{"compound": "Hf-Co-Cu-Al compound Hf2CoCu3Al2", "space_group": "#156", "system": "neutral V_Al defect (next to 3 Co and 3 Cu), 32-atom simulation cell", "method": "DFT (r2SCAN)", "mean outward NN displacement Δr around the defect [Å]": -0.022, "maximum change in position of a host atom [Å]": 0.082}
{"compound": "Au6Cu5In", "space_group": "P2/m", "system": "(001) surface, 6.6 Å film", "method": "hybrid DFT (HSE06)", "calculated bandgap [eV]": 0.00}
{"compound": "A15 Nb3Pt", "method": "GAM", "remark": "doubtful: it includes the strain energy of another functional's geometry", "formation energy [eV atom⁻¹]": -0.29}
{"compound": "Ag-Al compound Ag8Al", "space_group": "#139", "system": "(001) surface, 6.1 Å slab", "method": "EAM (force field)", "specific surface energy [J m⁻²]": 0.98}
{"compound": "Mg-Ag-In compound Mg2Ag3In", "space_group": "#65", "method": "DFT (r2SCAN)", "mean density of states in a window of roughly ±0.4 eV centred on EF [states/eV per atom]": 0.235}
{"compound": "Nb-V-Au compound NbVAu10", "space_group": "#12", "method": "MACE-MPA-0 (machine-learned potential)", "remark": "not the ground state", "Voigt–Reuss–Hill shear modulus [GPa]": 28.21, "isotropic Young's modulus in the Voigt–Reuss–Hill (VRH) scheme [GPa]": 79.13, "Γ-point frequency of the computational cell's topmost phonon branch [1/cm]": 153.4, "E_mix (ref. NbAu5 and VAu5, both Cmmm) [meV/atom]": 2.106, "Poisson's ratio (Voigt–Reuss–Hill average)": 0.403, "longitudinal wave velocity of the polycrystalline aggregate [km s⁻¹]": 3.250}
{"compound": "K2ScRuO6", "space_group": "Fm-3m", "system": "Ba substituting for K, 1 in 8", "method": "PBEsol+DMFT", "largest screened d-shell local moment in the paramagnetic phase [μB]": 0.481, "largest equal-time local magnetic moment of any d shell [μB]": 1.761}
{"compound": "Ta-Pt compound Ta5Pt", "space_group": "#12", "system": "(100) surface, 14.4 Å slab", "method": "DFT (PBEsol)", "specific surface energy [J m⁻²]": 3.63}
{"compound": "Mg-Au-Sn compound Mg2AuSn", "space_group": "#123", "system": "(110) surface, 9.2 Å slab", "method": "hybrid DFT (HSE06)", "calculated bandgap [eV]": 0.00}
{"compound": "Sb5Sr8Te", "space_group": "#82", "system": "neutral V_Sr defect (site 2 of 2), 28-atom simulation cell", "method": "DFT (r2SCAN)", "mean outward NN displacement Δr around the defect [Å]": -0.058, "maximum change in position of a host atom [Å]": 0.463}
{"compound": "MnRhCoZn", "space_group": "F-43m", "method": "hybrid DFT (HSE06)", "mean density of states in a window of roughly ±0.2 eV centred on EF [states/eV per atom]": 0.402, "spin polarization ratio near the Fermi energy [%]": -54.00, "maximum spin magnetic moment on a single atom [μB]": 3.961}
{"compound": "tin zirconium bromide (SnZrBr6)", "space_group": "#148", "system": "(11-20) surface, 17.1 Å slab", "method": "DFT (r2SCAN)", "specific surface energy [J m⁻²]": 0.14}
{"compound": "calcium manganese iron silicide (CaMnFeSi2)", "space_group": "#119", "system": "Al_Fe defect, sublattice concentration 1/5", "method": "DFT (PBEsol)", "mean density of states in a window of roughly ±0.4 eV centred on EF [states/eV per atom]": 0.635, "spin polarization ratio near the Fermi energy [%]": -18.57, "total magnetic moment per cell [μB]": 13.77, "maximum spin magnetic moment on a single atom [μB]": 2.100}
{"compound": "magnesium lanthanum niobium oxide (MgLa2NbO6)", "space_group": "#148", "method": "SevenNet-0 (machine-learned potential)", "volume [A^3/atom]": 13.1}
{"compound": "strontium molybdenum aluminum oxide (Sr2MoAlO6)", "space_group": "#225", "system": "neutral V_Sr defect, 40-atom simulation cell", "method": "DFT (r2SCAN)", "mean outward NN displacement Δr around the defect [Å]": 0.047, "maximum change in position of a host atom [Å]": 0.070}
{"compound": "NbWRh2Ni4", "space_group": "Cmmm", "method": "hybrid DFT (HSE06)", "calculated bandgap [eV]": 0.00}